Calculated properties

Compound & Symmetry & Theory & Result \\
\hline
LiSnN & R3̄m & HSE & computed direct gap E_g^dir 1.78 eV \\
BaNi₂Ge₂ & I4/mmm & r²SCAN & solar absorption efficiency of a flat surface 46 %; T_vis (daylight, 200 nm thick film) 0.0 % \\